Compound, Space group, System, Theory, Remark, Result
wurtzite AlN, P63mc, "interstitial C, charge +4", r²SCAN, -, "N Bader charge (mean of 3 atoms, 1.4 Å from defect centre) -1.88 e; Al Bader charge (mean of 3 atoms, 2.2 Å from defect centre) 2.39 e; Al Bader charge (mean of 3 atoms, 2.7 Å from defect centre) 2.40 e; N Bader charge (mean of 3 atoms, 3.0 Å from defect centre) -2.38 e; N Bader charge (mean of 3 atoms, 3.2 Å from defect centre) -2.38 e; Al Bader charge (mean of 2 atoms, 3.9 Å from defect centre) 2.37 e"
β-Si3N4 (0001) facet functionalized with NH2 at 6.0/nm² and NH at 6.0/nm², -, "surface N atom (bonded to 2 H, and to O of the adsorbate; 1.1 Å above the adsorbate-free surface's top heavy atom) beside reacted O3 (split into O2 (on Si) and H2NO (with NH2 from the slab, with no bond to the surface)), areal coverage of 0.67 per square nanometer", r2SCAN on r2SCAN+rVV10 geometries, "other products may be lower; less sure, as electrons probably drifted into a level that the hole pulls down", "Bader charge on core-ionised N, counting the hole's positive charge -0.73 e"
orthorhombic-phase Hf0.5Zr0.5O2 with TiN(111) top and bottom electrodes and 5.6 O atoms added per nm², -, N atom (bonded to 4 Ti at 1.85 to 2.43 Å; 2.2 Å from the defect's centre; 0.4 Å into the electrode from the electrode's outer plane that the polarization points towards) at interstitial O (2.6 Å into the electrode from the electrode's outer plane that the polarization points towards) in a stack, r²SCAN, one small model of the interface; the oxide has a head-to-head domain wall, ground-state Bader charge of N -1.54 e
(101) surface of α-cristobalite SiO2 with a single-silanol density of 4.9 nm⁻², -, "N atom (in a molecule with no bond to the surface; bonded to 2 C and Hf; accepting an H bond from O; one of 3 alike) of intact adsorbed HfCp(NMe2)3, areal coverage of 0.61 per square nanometer", r2SCAN on r2SCAN+rVV10 geometries, -, "ground-state Bader charge of N -1.29 e; Bader charge on core-ionised N, counting the hole's positive charge -1.19 e; number of electrons gained by the adsorbate on core-hole formation from Bader analysis, which overestimates the charge transfer 0.11; spread of initial-state N 1s binding-energy shifts over like sites (maximum minus minimum) 0.25 eV"
GaN (gallium mononitride), -, "interstitial Ga, charge +1, atom: N with 5 Ga at 2.01 to 2.10 Å, 2.1 Å from the defect", r²SCAN, -, ground-state Bader charge of N -1.64 e; Bader charge difference Δq of N (defective minus pristine crystal) -0.03 e
amorphous HfO2 with 6.7 OH per nm², -, "N atom (in C11H24HfN3; bonded to H, 2 C and Hf; donating an H bond to O) of reacted HfCp(NMe2)3 (split into C9H17HfN2 (on O) and C2H7N (with H from the slab, with no bond to the surface)), coverage 0.84 per nm²", r2SCAN on r2SCAN+rVV10 geometries, "one small patch, and a learned potential made the glass; other products may be lower", "ground-state Bader charge of N -1.15 e; Bader charge on core-ionised N, counting the hole's positive charge -1.18 e; number of electrons gained by the adsorbate on core-hole formation from Bader analysis, which overestimates the charge transfer 0.08"